Simulation summary

DFT (PBEsol) run on Co5Se8 [#216], (001) surface plane, film thickness 9.7 Å finished: vacuum work function = 5.07 eV